With r2SCAN-D4/SMD//B3LYP-D4 with no outer waters and a literature proton hydration energy, we obtain for the aqueous half-reaction [VF5(H2O)] + e⁻ ⇌ [VF5(H2O)]⁻ (remark: the same calculation in ωB97M-V/SMD missed its lab check; the method's mean absolute error on like measurements is 0.26 V) an E° vs SHE of 1.43 V. With DFT-r2SCAN, we obtain for an interstitial hydrogen atom paired with a substitutional phosphorus atom on the molybdenum site in molybdenum (Im-3m) (2.91 Å pair in a 108-site cell, 2 host atoms common to both first shells, H–Mo coordination number 4) a change in total relaxation volume on association of the two defects of 0.2 Å3, a maximum host-atom displacement of 0.09 angstrom, a H Bader charge of -0.53 e, a shortest H-Mo interatomic distance of 1.83 angstrom, a P Bader charge of -1.00 e and a shortest P-Mo interatomic distance of 2.66 angstrom. Calculations on Cu(hfac)(cod) adsorbed on Al/Cu-terminated θ-CuAl2(101) (cod: 1,5-cyclooctadiene, hfac: hexafluoroacetylacetonate) with r2SCAN+rVV10//rev-vdW-DF2 (remark: the same calculation in rev-vdW-DF2 missed its lab check) yield a binding energy to the surface (negative if bound) of -2.84 eV and an E_f [Cu(s)/CH4(g)/H2O(g)/HF(g)/H2(g) references] of 16.88 eV. Calculations on the reaction O-H* + O-PO(OMe)2* → (O)2PO(OMe)* + MeOH (later ligand exchange; following O-H* + PO(OMe)3 → O-PO(OMe)2* + MeOH; the grafted P is bonded to one O of the surface) on amorphous SiO2 with a surface OH density of 4.1 nm⁻² (lateral cell size 1.45 nm²) with HSE06-D3(BJ)//r2SCAN+rVV10 with a ωB97M-V cluster correction (remark: not checked against measurements; one patch of a glass that a learned potential made) yield a reaction energy to the separated products of 0.83 eV, an energy of reaction to the adsorbed products, without desorption of 0.48 eV and a gaseous product desorption energy of 0.35 eV. Calculations on Sr single atom + V_Se(top) in free-standing 1T-PtSe2 monolayer with RPBE on r2SCAN+rVV10 geometries (remark: the same calculation in r2SCAN+rVV10 missed its lab check) yield an E_ads at the most favorable site, referenced to the isolated atom, positive for binding of 3.18 eV, a relative energy of the permeation transition state (reference: isolated atom) of -0.92 eV, a lowest-energy-site energy with respect to an adatom on the pristine monolayer of -1.47 eV and an energy of the penetration transition state referenced to the adatom on the pristine sheet of 0.79 eV. With DFT-r2SCAN, we obtain for Al_{Zn}-Sn_{Zn} in zinc(II) oxide (charge +1, Cs symmetry, local vibrational mode: the 7th highest of 7, in a phonon gap) (remark: its lab check passed, but had no case like this; the structure may be metastable in r2SCAN) a Δω_harm (¹⁶O → ¹⁸O at an O site 1.79 Å from the defect Al) of -3.6 cm^-1. Calculations on an O atom (bonded to 3 Ga at 1.87 to 2.01 Å) in amorphous In-Ga-O with In:Ga = 1:1 (defect-free quenched configuration #7) with HSE06 on r2SCAN geometries (remark: such values missed their lab check; a learned potential made the glass) yield a ¹⁷O quadrupole coupling constant (C_Q) of 5.16 MHz. Calculations on an N atom (in C6H18N3Ti; bonded to 2 C and Ti, and to Si of the surface) of the adsorbed product of the step Ti(NMe2)4 → Ti(NMe2)3* + NMe2* on bare Si(100), with buckled dimers (p(2×2)) (coverage 0.85 per nm²) with PBEsol ΔSCF on r2SCAN+rVV10 geometries (remark: its lab check passed, but had no case like this; the product may have lower forms) yield a N 1s BE (vs. E_vac of the adsorbate-free surface, one-point calibration to experiment) of 404.64 eV. Calculations on the band of the N-H stretch of weakly hydrogen-bonded NH bonded to three Ga (one mode per cell) at the reacting site after the step N-H* + HfCl4 → N-HfCl3* + HCl on GaN(10-10), with one NH2 on each top Ga and one H on each top N (1.0 nm² cell) with DFT-PBEsol (remark: not checked against measurements; the product may have lower forms) yield an out-of-plane IR intensity per cell of 39 km/mol. With LC-ωPBE-D3(BJ)/SMD//B3LYP-D4 with no outer waters, we obtain for the aqueous conversion of [Bi(NO3)(OH)(H2O)5]⁺ (distorted pentagonal bipyramidal, singlet, ligand bound by 1 O) to [Bi(NO3)(OH)(H2O)4]⁺ (pentagonal pyramidal, singlet, ligand bound by 1 O) (balanced by liquid water; ligand, in any protonation state: nitrate) (remark: not checked against measurements) a standard Gibbs energy difference (products − reactants) at 25 °C of -16.6 kJ/mol. Calculations on a C atom (in C11H10Co2O5; bonded to O and Co; one of 5 alike) of the adsorbed product of the step CCTBA → CO* + C11H10Co2O5* (CCTBA dissociates at its Co-C bond) on bare, unpassivated (0001) surface of the α polymorph of Al2O3 (surface concentration Γ = 0.73 nm⁻²) with PBEsol ΔSCF on r2SCAN+rVV10 geometries (remark: not checked against measurements; the product may have lower forms; less sure, as electrons probably drifted into a level that the hole pulls down) yield a core-level C 1s binding-energy shift (relative to C bonded to O and Co in gaseous CCTBA, a mean over 6 such atoms) of -1.04 eV. Calculations on the reaction Ru(C6H6)(tmm)* → Ru(cyclo[CCHCHCHCHCH])(tmm)* + H* on Ru(0001) precovered with 7.5 NH per nm² (1.59 nm² cell, tmm: trimethylenemethane) with rev-vdW-DF2 (remark: the layer has a lower arrangement that the search missed; the barrier may be too high, as the path starts above the reactants' lowest state) yield a C-H bond length in the transition state (breaking bond) of 1.53 angstrom, an imaginary frequency of the transition state (magnitude, rigid slab) of 719 cm^-1, a net Bader charge of the adsorbate at the transition state of -0.37 e and a change in forward activation energy on including zero-point energy of -0.14 eV. With r2SCAN+rVV10 with HSE06 band edges + a polaron self-interaction correction, we obtain for P on Te's site in Mg3CdTe4 (P-43m) (an ordered alloy) (remark: spin-orbit coupling matters here, and is left out; a charge may not be stable; the host's gap may be too narrow; this method missed its lab check) an acceptor ionization energy (0/-) of 0.70 eV and an Ec − ε(0/-) of 2.05 eV. With optB88-vdW//rev-vdW-DF2, we obtain for the reaction Ni(acac)* + H* → Ni* + Hacac* on Ni/Si-terminated NiSi(010) (axes b < a < c) (Hacac: acetylacetone (enol), acac: acetylacetonate) (remark: this method puts whole depositions too far uphill) a ΔEr (each adsorbed species calculated separately) of -0.31 eV. With DFT-HSE06, we obtain for B_{C}-Mg_{Si} in 4H-carborundum (P6_3mc) (4H polytype, charge -2, spin 1/2, on the quasi-cubic site of C and the quasi-cubic site of Si, about C3v symmetry, nucleus: Si with 1 B at 1.89 Å and 3 C at 1.89 to 1.92 Å, 1.89 Å from the atom with the most spin, mean of 3 alike) a N↑ − N↓ in the atom's Voronoi cell of 0.019 electrons, a s-projected spin magnetization within the atom's PAW sphere of -0.003 electrons, a p contribution to the site's PAW-sphere spin magnetisation of -0.006 electrons and an integrated d spin density inside the atomic PAW sphere of 0.012 electrons. Calculations on an O atom (bonded to 2 In and 2 Ga; 3.01 Å from the defect) at interstitial H (charge -1; as a hydroxyl; nearest metals Ga at 2.4 Å, In at 2.5 Å, In at 2.7 Å, In at 2.7 Å and In at 2.8 Å) in amorphous In-Ga-O with In:Ga = 2:1 with LAK on r2SCAN geometries (remark: such values missed their lab check; a learned potential made the glass; metals trap two of the electrons, and in HSE06 such forms are almost never as stable as charge +1) yield a ¹⁷O quadrupole coupling constant (C_Q) of 2.42 MHz.